DFT results

r²SCAN run on monoclinic V₂MgO₆ (#12) finished: average O nearest-neighbor distance = 1.718 angstrom
r²SCAN run on monoclinic InCuSO (#12) finished: average O nearest-neighbor distance = 1.839 angstrom, average S nearest-neighbor distance = 2.099 angstrom